1. Ba₂Se₃ (Cmc2₁, #36), (0 1 0) slab, 13.2 Å film: hybrid DFT (HSE06) (remark: doubtful: it includes the strain energy of another functional's geometry) surface energy 0.30 J/m2